1. a-In–Ga–Zn–O with cation ratio In:Ga:Zn = 10:1:1, In atom (bonded to 5 O; to 7 O without the defect; 2.50 Å from the defect) at an O vacancy (charge +2; the missing O was bonded to 2 In and 2 Zn; nearest metals Zn at 2.2 Å, In at 2.3 Å, In at 2.5 Å, Zn at 2.5 Å and In at 3.4 Å): LAK on r2SCAN geometries (remark: such values missed their lab check, which had only other elements; a learned potential made the glass) quadrupole coupling C_Q of ¹¹⁵In 312 MHz
2. amorphous In-Ga-O with In:Ga = 2:1, In atom (bonded to 6 O; 2.54 Å from the defect) at interstitial H (charge -1; as a hydroxyl; nearest metals In at 2.5 Å, Ga at 2.7 Å, In at 2.8 Å, In at 2.8 Å and Ga at 2.9 Å): LAK on r2SCAN geometries (remark: such values missed their lab check, which had only other elements; a learned potential made the glass; it may ionize in a larger cell; metals trap two of the electrons, and in HSE06 such forms are almost never as stable as charge +1; includes a lasting rearrangement of the glass) quadrupole coupling C_Q of ¹¹⁵In 122 MHz
3. amorphous In-Ga oxide (In:Ga = 1:1), In atom (bonded to 5 O at 2.08 to 2.26 Å) (the higher in coupling of 2 such), defect-free, quenched sample 8: r2SCAN with semicore states (remark: such values missed their lab check, which had only other elements; a learned potential made the glass) quadrupole coupling C_Q of ¹¹⁵In 273 MHz
4. amorphous In-Ga-Zn oxide (In:Ga:Zn = 3:2:1), In atom (bonded to 6 O; 3.65 Å from the defect) at an O vacancy holding one H (charge +1; as H on metal; the missing O was bonded to 1 In, 1 Ga and 1 Zn; nearest metals Ga at 1.7 Å, In at 2.0 Å, Zn at 3.2 Å, Ga at 3.2 Å and In at 3.7 Å): HSE06 on r2SCAN geometries (remark: such values missed their lab check, which had only other elements; a learned potential made the glass; includes a lasting rearrangement of the glass) quadrupole coupling C_Q of ¹¹⁵In 156 MHz
5. amorphous In-Ga-O with In:Ga = 3:1, In atom (bonded to 4 O; to 5 O without the defect; 2.33 Å from the defect) at an O vacancy (charge +2; the missing O was bonded to 3 In and 1 Ga; nearest metals Ga at 2.0 Å, In at 2.3 Å, In at 2.7 Å, In at 2.8 Å and In at 3.1 Å): LAK on r2SCAN geometries (remark: such values missed their lab check, which had only other elements; a learned potential made the glass) quadrupole coupling C_Q of ¹¹⁵In 241 MHz
6. amorphous In-Zn-O with In:Zn = 5:1, In atom (bonded to 5 O at 2.10 to 2.37 Å), quenched, defect-free, sample ID 6: LAK on r2SCAN geometries (remark: such values missed their lab check, which had only other elements; a learned potential made the glass) quadrupole coupling C_Q of ¹¹⁵In 279 MHz
7. amorphous In-Zn-O with In:Zn = 2:1, In atom (with a share of the trapped electrons; neighbours O at 2.12, 2.13, 2.22 and 2.25 Å; nearest metal In at 2.85 Å; 1.96 Å from the defect) at an O vacancy (charge 0; the missing O was bonded to 3 In and 1 Zn; nearest metals In at 2.0 Å, In at 2.1 Å, In at 2.5 Å, Zn at 2.8 Å and In at 3.0 Å): LAK on r2SCAN geometries (remark: such values missed their lab check, which had only other elements; a learned potential made the glass; it may ionize in a larger cell; the sign means little, as η is near 1) quadrupole coupling C_Q of ¹¹⁵In 171 MHz, field-gradient asymmetry η 0.96
8. a-In–Ga–Zn–O with cation ratio In:Ga:Zn = 2:3:1, In atom (bonded to 5 O at 2.04 to 2.27 Å), quenched, defect-free, sample ID 6: LAK on r2SCAN geometries (remark: such values missed their lab check, which had only other elements; a learned potential made the glass) quadrupole coupling C_Q of ¹¹⁵In -294 MHz
9. amorphous In-Ga-Zn oxide (In:Ga:Zn = 4:1:1), In atom (with a share of the trapped electrons; neighbours O at 2.07, 2.22, 2.26 and 2.28 Å; nearest metal In at 2.83 Å; 1.9 Å from the defect) at an O vacancy holding one H (charge -1; as H on metal; the missing O was bonded to 3 In and 1 Zn; nearest metals In at 1.9 Å, Zn at 2.2 Å, In at 2.3 Å, In at 2.5 Å and Ga at 3.2 Å): r2SCAN meta-GGA (remark: such values missed their lab check, which had only other elements; a learned potential made the glass; it may ionize in a larger cell; metals trap two of the electrons, and in HSE06 such forms are almost never as stable as charge +1) quadrupole coupling C_Q of ¹¹⁵In -344 MHz, field-gradient asymmetry η 0.50
10. InGaZnO4 (amorphous, quench rate = 270 K/ps), In atom (bonded to 6 O; 3.76 Å from the defect) (the lower in coupling of 2 such) at an O vacancy with one H 4.6 Å away (charge +1; as H on metal; the missing O was bonded to 1 In and 3 Zn; the metals nearest to the vacant site are Zn at 1.9 Å, Zn at 2.3 Å, In at 2.6 Å, Zn at 2.9 Å and Ga at 3.2 Å): r2SCAN meta-GGA (remark: such values missed their lab check, which had only other elements; a learned potential made the glass; includes a lasting rearrangement of the glass; the sign means little, as η is near 1) quadrupole coupling C_Q of ¹¹⁵In -202 MHz, field-gradient asymmetry η 0.99
11. a-In–Ga–Zn–O with cation ratio In:Ga:Zn = 1:4:1, In atom (bonded to 6 O at 2.07 to 2.33 Å), quenched, defect-free, sample ID 7: LAK on r2SCAN geometries (remark: such values missed their lab check, which had only other elements; a learned potential made the glass) quadrupole coupling C_Q of ¹¹⁵In 107 MHz
12. amorphous In2O3, In atom (bonded to 5 O; 3.16 Å from the defect) at an O vacancy holding two H (charge +2; as one H on metal and a hydroxyl; the missing O was bonded to 4 In; nearest metals In at 2.1 Å, In at 2.1 Å, In at 2.4 Å, In at 2.6 Å and In at 3.5 Å): HSE06 on r2SCAN geometries (remark: such values missed their lab check, which had only other elements; a learned potential made the glass; the sign means little, as η is near 1) quadrupole coupling C_Q of ¹¹⁵In -197 MHz
13. amorphous In-Ga-Zn oxide (In:Ga:Zn = 5:1:6), In atom (bonded to 5 O; 3.93 Å from the defect) at interstitial H (charge -1; as H on metal; nearest metals Zn at 1.7 Å, In at 1.9 Å, Zn at 2.2 Å, Zn at 3.3 Å and Zn at 3.3 Å): HSE06 on r2SCAN geometries (remark: such values missed their lab check, which had only other elements; a learned potential made the glass; usually not the lowest form at this charge) quadrupole coupling C_Q of ¹¹⁵In 218 MHz
14. a-In–Ga–Zn–O with cation ratio In:Ga:Zn = 3:1:1, In atom (bonded to 5 O; 3.74 Å from the defect) at an O vacancy holding two H (charge +2; as one H on metal and a hydroxyl; the missing O was bonded to 3 In and 1 Zn; nearest metals In at 2.1 Å, In at 2.2 Å, Zn at 2.7 Å, In at 2.7 Å and Zn at 2.9 Å): LAK on r2SCAN geometries (remark: such values missed their lab check, which had only other elements; a learned potential made the glass) quadrupole coupling C_Q of ¹¹⁵In -222 MHz
15. a-In–Ga–Zn–O with cation ratio In:Ga:Zn = 1:3:6, In atom (bonded to 5 O; 3.01 Å from the defect) at an O vacancy holding one H (charge +1; as H on metal; the missing O was bonded to 3 In and 1 Zn; nearest metals In at 2.2 Å, In at 2.5 Å, Zn at 2.5 Å, In at 2.5 Å and In at 3.0 Å): LAK on r2SCAN geometries (remark: such values missed their lab check, which had only other elements; a learned potential made the glass) quadrupole coupling C_Q of ¹¹⁵In -182 MHz
16. a-In–Ga–Zn–O with cation ratio In:Ga:Zn = 2:1:3, In atom (bonded to 6 O at 2.10 to 2.30 Å), quenched, defect-free, sample ID 3: LAK on r2SCAN geometries (remark: such values missed their lab check, which had only other elements; a learned potential made the glass) quadrupole coupling C_Q of ¹¹⁵In -141 MHz
17. a-In–Ga–Zn–O with cation ratio In:Ga:Zn = 2:1:2, In atom (bonded to 5 O; 3.37 Å from the defect) at an O vacancy (charge 0; the missing O was bonded to 2 Ga and 1 Zn; nearest metals Ga at 1.3 Å, Zn at 1.9 Å, Ga at 2.7 Å, Zn at 2.8 Å and In at 3.4 Å): HSE06 on r2SCAN geometries (remark: such values missed their lab check, which had only other elements; a learned potential made the glass; includes a lasting rearrangement of the glass) quadrupole coupling C_Q of ¹¹⁵In -188 MHz
18. amorphous In-Zn-O with In:Zn = 1:1, In atom (bonded to 5 O; to 6 O without the defect; 3.83 Å from the defect) at an O vacancy with one H 2.3 Å away (charge -1; as H on metal; the missing O was bonded to 1 In and 3 Zn; the metals nearest to the vacant site are In at 1.5 Å, Zn at 1.7 Å, Zn at 1.9 Å, Zn at 2.4 Å and Zn at 3.4 Å): r2SCAN meta-GGA (remark: such values missed their lab check, which had only other elements; a learned potential made the glass; it may ionize in a larger cell; metals trap two of the electrons, and in HSE06 such forms are almost never as stable as charge +1) quadrupole coupling C_Q of ¹¹⁵In 167 MHz, field-gradient asymmetry η 0.83
19. amorphous In-Ga-O with In:Ga = 1:2, In atom (bonded to 6 O at 2.02 to 2.51 Å), quenched, defect-free, sample ID 5: r2SCAN with semicore states (remark: such values missed their lab check, which had only other elements; a learned potential made the glass) quadrupole coupling C_Q of ¹¹⁵In -299 MHz
20. amorphous In-Zn-O with In:Zn = 1:5, In atom (bonded to 5 O; 2.74 Å from the defect) at interstitial H (charge +1; as a hydroxyl; nearest metals Zn at 2.2 Å, Zn at 2.4 Å, Zn at 2.4 Å, Zn at 2.7 Å and In at 2.7 Å): r2SCAN meta-GGA (remark: such values missed their lab check, which had only other elements; a learned potential made the glass; includes a lasting rearrangement of the glass) quadrupole coupling C_Q of ¹¹⁵In -224 MHz, field-gradient asymmetry η 0.19